{"formula": "zinc oxide", "case": "Li substitutional on Zn neighboring a F substitutional on O, charge 0, atom: Li with 3 O at 1.92 to 1.93 Å and 1 F at 2.12 Å, part of the defect", "xc": "PBEsol ΔSCF on r2SCAN geometries", "remark": "such values missed their lab check, which had only other elements", "ΔEB(Li 1s) relative to Li_Zn (q = -1) [eV]": 0.86}